First-principles data

compound & case & theory & remark & result \\
\hline
interstitial O defect in the near-interface region of a SiO2/4H-SiC(11-20) stack & located 3.5 Å inside the amorphous SiO2 layer from interface 1, coordinated by 1 O + 1 Si at charge +1 and by 2 Si at charge -2 & TASK & one site in one model; not converged with the cell's size; its depth differs with its charge; the same calculation in HSE06 missed its lab check & trap energy ET − EV for the 0/-2 transition, with EV of 4H-SiC 0.69 eV \\
interstitial C defect in the near-interface region of an Al2O3/4H-SiC(0001) stack & depth 3.1 Å in the amorphous Al2O3 from interface 1 with the Si-face (0001) 4H-SiC, bonds to 1 Al and 2 O when charged +2, to 4 Al when charged -4 & DFT-r2SCAN & one site in one model; includes a wider rearrangement of the stack; the defect moves or rebonds away from this site; its depth differs with its charge; the same calculation in HSE06 missed its lab check & trap energy ET − EV for the 0/-3 transition, with EV of 4H-SiC 1.24 eV \\